DFT results

At the HSE06 level, Au_i migration in HZO (Pc) (an ordered alloy, path: the lowest for long-range travel along one line, charge +3) (remark: depends on the cell's size; a rival form or path lies close; not checked against measurements) shows a migration volume (positive if pressure raises the barrier) of -2.1 Å3, a rate of change of the diffusion barrier with equibiaxial tensile strain in the (001) plane of 194 meV/% and a slope of the hopping barrier versus tensile strain for uniaxial loading along [100] of 69 meV/%.